First-principles data

Compound; Symmetry; Method; Alloy formation enthalpy from the F-43m parent compounds CdTe and HgTe [meV/atom]
ordered Cd0.25Hg0.75Te; #215; r2SCAN; 4.176